Simulation summary

With GGA-PBEsol, we obtain for Cu<sub>2</sub>CdSnSe<sub>3</sub>Te (Aem2) a ΔH<sub>f</sub> of -0.29 eV/atom.
With r²SCAN, we obtain for LaTiNbO<sub>6</sub> (P-31c) a ΔH<sub>f</sub> of -3.38 eV/atom.
With HSE06+D3(BJ), we obtain for 1T-Sc<sub>2</sub>CCl<sub>2</sub> (remark: doubtful: it includes the strain energy of another functional's geometry) a ΔH<sub>f</sub> of -1.84 eV/atom.
Calculations on BaAgInGa<sub>2</sub> (Imm2) with r²SCAN yield a ΔH<sub>f</sub> of -0.42 eV/atom.
Calculations on Y<sub>8</sub>Fe<sub>2</sub>InGa<sub>5</sub> (I4/mmm) with r²SCAN yield a ΔH<sub>f</sub> of -0.44 eV/atom.
With r²SCAN-L, we obtain for Ta<sub>2</sub>Pd<sub>3</sub>Au<sub>4</sub> (C2/m) (remark: doubtful: it includes the strain energy of another functional's geometry) a ΔH<sub>f</sub> of -0.18 eV/atom.
With r²SCAN, we obtain for CrFe<sub>3</sub>S<sub>4</sub> (P-43m) (remark: doubtful) a ΔH<sub>f</sub> of -0.58 eV/atom.
With r²SCAN, we obtain for Y<sub>4</sub>PdAu<sub>2</sub>Zn (R-3m) a ΔH<sub>f</sub> of -0.80 eV/atom.